- monoclinic In₃Al₂GaN₆ [Cm, #8], (010) slab, 5.0 Å thick film: DFT (PBEsol) mean nearest-neighbor separation 1.902 Å, film thickness t from the outermost nuclear positions 3.607 Å, shortest nearest-neighbor distance 1.808 Å
- monoclinic Ge₂STe [Cm, #8], (010) slab, 10.0 Å thick film: TPSS calculated energy gap 0.6 eV
- orthorhombic GeSiO₄ [Cmmm, #65], (010) slab, 6.1 Å thick film: r2SCAN+D3(BJ) surface energy per unit area 1.2 J/m2
- CuNbO3 [C2/m], (100) surface, 7.6 Å film: hybrid DFT (HSE06) EA 3.8 eV
- Zr2GeSiO8 [I-4]: r2SCAN+D3(BJ) V/N 10 Å3/atom
- ZnAl2O4 spinel [Fd-3m], neutral Li interstitial, 28-atom cell, from the pure elements: MACE-MPA-0 (machine-learned potential) (remark: doubtful) E_form 0.8 eV
- rhombohedral NaCrSe₂ [R-3m, #166], (11-20) slab, 7.4 Å thick film: r2SCAN+rVV10 magnetization M 0.8 μ_B/atom
- orthorhombic CsAuO [Cmcm, #63], (100) slab, 8.7 Å thick film: DFT (r2SCAN) mean nearest-neighbor separation 2.336 Å, film thickness t from the outermost nuclear positions 5.728 Å, shortest nearest-neighbor distance 2.026 Å
- C54 TiSi2 [Fddd], (100) surface, 3.6 Å film: DFT (PBEsol) work function φ 4.0 eV [experimental value: TiSi2 (Fddd): work function 3.95 eV]
- Si, (111) slab, H-capped slab of thickness 15.8 Å: GLLB-SC calculated direct gap E_g,dir 2.379 eV [experimental value: bulk Si (diamond, Fd-3m): smallest direct gap 3.4 eV (approximate)]
- rhombohedral NiFe [R-3m, #166], (10-10) slab, 5.7 Å thick film: DFT (PBE) work function φ 4.6 eV
- tetragonal MgTa₂O₆ [P4₂/mnm, #136], (100) slab, 7.1 Å thick film: DFT-LDA EA 5.2 eV
- orthorhombic InGaAlP₃ [Imm2, #44], (010) slab, 8.0 Å thick film: DFT (PBE) EA 4.1 eV
- tetragonal LaEuVPO₈ [I-4m2, #119]: MS2 D(E) averaged from about 0.4 eV below to about 0.4 eV above E_F 0.441 states/eV per atom, spin polarisation near the Fermi level 70.93 %, largest local magnetic moment (spin contribution) 5.953 μB
- CsRbRe2N4F4 [C2]: DFT (PBEsol) (remark: doubtful) directional harmonic mean hole mass ⟨1/m_h*⟩⁻¹ 0.578 m0
- rutile-type MgF₂, (100) slab, 7.0 Å thick film: PBEsol+D3 EA 2.9 eV